Computed values

r2SCAN gives CsMnCoAs2 (P4/mmm) a formation enthalpy of -0.47 eV per atom.

r2SCAN+U+rVV10 gives MnMoTeBr3 (Pm) a formation enthalpy of -0.82 eV per atom.

PBE predicts that Al3Cr2O5(OH)5 (Cm) has a maximum on-site magnetic moment of 2.35 Bohr magnetons, a μ_0M of 0.00 T and an energy of the lowest non-ferromagnetic order relative to the ferromagnetic state of -19 meV per magnetic atom.

r2SCAN+rVV10 gives Li3CrF6 (P21/c) (remark: the magnetic order is undecided) a maximum on-site magnetic moment of 2.38 Bohr magnetons, a μ_0M of 0.37 T and an energy of the lowest non-ferromagnetic order relative to the ferromagnetic state of 0.0 meV per magnetic atom.

r2SCAN+rVV10 predicts that AcB2Cl (I4/mmm) has a density ρ of 6.51 g/cc, an energy relative to the most stable decomposition products of 107 meV/atom, a cohesive energy of 5.69 eV per atom and a DOS at E_F of 0.14 per eV per atom.

r2SCAN+U predicts that Li2NiF5 (Immm) has a volume per atom of 11.0 Å³ per atom.

PBEsol gives CsHoS2 (P63/mmc) a Hubbard-I promotion energy of an f electron into empty conduction states of 6.3 eV.

r2SCAN gives K2CuAuCl6 (P21/c) an effective mass of electrons of 0.69 m_e.